{"compound": "NdNi9Si2", "space_group": "I41/amd", "method": "GGA-PBE", "energy of formation [eV per atom]": -0.47}
{"compound": "HfO9Pb3Ti2", "space_group": "P-3m1", "method": "MACE-MPA-0 (machine-learned potential)", "energy of formation [eV per atom]": -2.53}
{"compound": "Be2CaGe2", "space_group": "P4/nmm", "method": "PET-OMAD-S (machine-learned potential)", "energy of formation [eV per atom]": -0.32}
{"compound": "CsCuF4Li", "space_group": "P4/mmm", "method": "r2SCAN meta-GGA", "remark": "doubtful: it includes the strain energy of another functional's geometry", "energy of formation [eV per atom]": -2.41}
{"compound": "CdSnS2", "space_group": "P4/nmm", "method": "RPBE", "remark": "doubtful: it includes the strain energy of another functional's geometry", "energy of formation [eV per atom]": -0.32}
{"compound": "AlGa4InN6", "space_group": "Cm", "method": "GGA-PBEsol", "remark": "doubtful: it includes the strain energy of another functional's geometry", "energy of formation [eV per atom]": -0.75}
{"compound": "In2PBi", "space_group": "P3m1", "method": "SCAN", "remark": "doubtful: it includes the strain energy of another functional's geometry", "energy of formation [eV per atom]": -0.10}
{"compound": "AuCl4Ga", "space_group": "Cmmm", "method": "PBE+D3(BJ)", "energy of formation [eV per atom]": -0.67}